Calculated properties

Within transition-state theory on rev-vdW-DF2//r²SCAN+rVV10 (no better than guessing on published processes), the initial uptake of tetraisopropoxohafnium with no inhibitor on bare TiN(100) versus amorphous SiO2 with 4.1 OH per nm² (precursor at 10 Pa) (remark: this method missed its lab check on sticking probabilities; first steps on ideal surfaces, not a film's selectivity; one patch of a glass that a learned potential made; the slab has a lower form; this approach missed its lab check on selectivity; uptake on TiN(100) may be too high) is found to have a log₁₀ of the uptake selectivity ratio, TiN(100) over SiO2, at 150 °C of 0.0, a log₁₀ of the uptake selectivity ratio, TiN(100) over SiO2, at 250 °C of 0.0 and a log₁₀ of the uptake selectivity ratio, TiN(100) over SiO2, at 350 °C of 0.2.